DFT results

- Sn2SeS (space group #6), 1 + 1 superlattice: rev-vdW-DF2 average volume per atom 25.7 Å^3/atom